When Pt8GeSi7 [Pm] is calculated with PBE, the density of states within about 0.4 eV of the Fermi level is 0.254 states/eV per atom.